{"compound": "Pd diffusion along the Ir(111)/Ti-terminated TiN(111) coincidence interface", "system": "surface cell ratio 16:13, misorientation 13.9°, ε1 = 0.8% and ε2 = 0.8% in TiN", "method": "RPBE", "remark": "the same calculation in r2SCAN missed its lab check; an idealized interface", "excess energy of Pd on a substitutional site over the most favorable Pd configuration there [eV]": 0.00}